* C9H11FN2O5 (P2_1, No. 4): r²SCAN+rVV10 shifted to the HSE06 gap n(589 nm) at 38° from c 1.52, index of refraction for b-polarized light (589 nm) 1.71, refractive index at 589 nm in a direction 34° from the a axis 1.83
* K3Ni2SbO6 (C2/m): r²SCAN+U shifted to the HSE06 gap refractive index n for 589 nm light polarised normal to (001) 1.84, refractive index at 589 nm in a direction 27° from the a axis 1.92, n(589 nm) at 27° from the b axis 1.93
* Tl3Ge2Br2Cl5 (I4/mmm, No. 139): r²SCAN+rVV10 shifted to the HSE06 gap RI at 589 nm (polarization ⊥ c) 2.63, refractive index along the c axis at 589 nm 2.69
* Tl2NaSbCl6 (P2_1/c, No. 14): r²SCAN+rVV10 shifted to the HSE06 gap refractive index at 589 nm in a direction 22° from the a axis 2.11, n(589 nm) at 55° from c 2.12, index of refraction for b-polarized light (589 nm) 2.13
* AlNiAtO6 (P4_2nm, No. 102): r²SCAN+U shifted to the HSE06 gap RI at 589 nm (polarization ⊥ c) 3.14, refractive index along the c axis at 589 nm 3.25
* GdLuS3 (Cmcm): r²SCAN shifted to the HSE06 gap refractive index along the a axis at 589 nm 2.85, index of refraction for b-polarized light (589 nm) 2.76, refractive index along the c axis at 589 nm 2.73
* BiZnIn2O6 (R3): r²SCAN shifted to the HSE06 gap RI at 589 nm (polarization ⊥ c) 2.26, refractive index along the c axis at 589 nm 2.01
* BaSm2Ti3O10 (Cmcm): r²SCAN shifted to the HSE06 gap refractive index along the a axis at 589 nm 2.18, index of refraction for b-polarized light (589 nm) 2.22, refractive index along the c axis at 589 nm 2.20
* VMgP2O7 (P2_1/c, No. 14): r²SCAN+U shifted to the HSE06 gap n(589 nm) at 51° from c 1.67, refractive index at 589 nm in a direction 28° from the a axis 1.68, index of refraction for b-polarized light (589 nm) 1.68
* YSc3B4O12 (P-1, No. 2): r²SCAN shifted to the HSE06 gap n(589 nm) at 30° from the b axis 1.78, refractive index at 589 nm in a direction 9° from the a axis 1.84, n(589 nm) at 45° from c 1.84
* cerium actinium uranium oxide (Ce2AcUO8) (Pmmm, No. 47): r²SCAN+U shifted to the HSE06 gap refractive index along the a axis at 589 nm 2.38, index of refraction for b-polarized light (589 nm) 2.52, refractive index along the c axis at 589 nm 2.57
* SrLi2GeS4 (I-42m, No. 121): r²SCAN shifted to the HSE06 gap RI at 589 nm (polarization ⊥ c) 2.23, refractive index along the c axis at 589 nm 2.21